| compound | case | method | remark | result |
|---|---|---|---|---|
| Si(100)-(2×1):H surface (one H per dimer atom) after substitution of Cl for H at 3.4 sites/nm² | recoil ejection of Cl from the surface, individual trajectory of chlorine recoiling perpendicularly outward from the very top of the slab, initial kinetic energy 5.028 eV, 1 Cl–Si bond to the surface, 0 K, 1.18 nm² cell | r2SCAN molecular dynamics | - | rise in potential energy 10.18 fs into the simulation 0.93 eV; rise in potential energy 22.56 fs into the simulation 2.11 eV; rise in potential energy 37.96 fs into the simulation 3.13 eV; rise in potential energy 55.56 fs into the simulation 3.82 eV; rise in potential energy 79.76 fs into the simulation 4.12 eV |
| clean (111) surface of platinum | one impact of a neutral 14.3 eV Xe atom, 45° off normal, 0 K slab, initial line of flight 1.61 and 0.84 Å from two Pt atoms of the top layer, depth z positive into the slab from the outermost host atom | r2SCAN molecular dynamics | one trajectory, not a mean | rise in potential energy 77.3 fs into the simulation 3.88 eV; rise in potential energy 91.3 fs into the simulation 2.68 eV; rise in potential energy 144.9 fs into the simulation 2.62 eV; rise in potential energy 196.9 fs into the simulation 2.75 eV; rise in potential energy 231.3 fs into the simulation 2.69 eV; rise in potential energy 283 fs into the simulation 2.23 eV |
| α-cristobalite SiO2(101) with 4.9 single silanols per nm², then modified (added HCl: 1.2 per nm²) | recoil ejection of Cl from the surface, kick along the outward normal to the Cl atom, which has no covalent bonds to the surface and is outermost, 1.63 nm² cell at 0 K, one trajectory after a recoil of 6.161 eV | r2SCAN molecular dynamics | - | rise in potential energy 8.8 fs into the simulation 0.32 eV; rise in potential energy 19.3 fs into the simulation 1.01 eV; rise in potential energy 28.3 fs into the simulation 1.58 eV; rise in potential energy 38.8 fs into the simulation 2.12 eV; rise in potential energy 49.3 fs into the simulation 2.53 eV; rise in potential energy 61.3 fs into the simulation 2.90 eV |
| clean (100) surface of tungsten | one impact of a neutral 15 eV He atom, normally incident, aimed 0.70 Å from a top-layer W atom and 1.57 Å from one 1.5 Å deep, substrate temperature 0 K, depths relative to the highest substrate atom, negative above it | r2SCAN molecular dynamics | one trajectory, not a mean | rise in potential energy 16.6 fs into the simulation 1.95 eV; rise in potential energy 24.4 fs into the simulation 0.98 eV; rise in potential energy 32 fs into the simulation 0.66 eV; rise in potential energy 42 fs into the simulation 0.41 eV; rise in potential energy 49.4 fs into the simulation 0.39 eV; rise in potential energy 89.4 fs into the simulation 0.37 eV |